Computed values

Ba2Ag [Amm2] by PET-OMat-S (machine-learned potential) → enthalpy of formation -0.14 eV per atom
MgPtSi [F-43m] by r2SCAN+SOC → density of electronic states g(E) within roughly 0.2 eV on either side of the Fermi level 0.427 states/eV per atom, ⟨vF⟩ 8.800 10⁵ m/s
NaC2O2 [C2/m] by DFT (PBEsol) → ε(0) 5.8
Au3Ag [I4/mmm] by r2SCAN+D3(BJ) → density of electronic states g(E) within roughly 0.2 eV on either side of the Fermi level 0.258 states/eV per atom, ⟨vF⟩ 12.94 10⁵ m/s, intraband plasma frequency ωp (isotropic average) 8.395 eV, basal-plane Drude plasma energy ħω_p 8.286 eV, intraband plasma frequency ωp (E ∥ c) 8.608 eV, ρ × λ (directional average) 9.536 10⁻¹⁶ Ω m²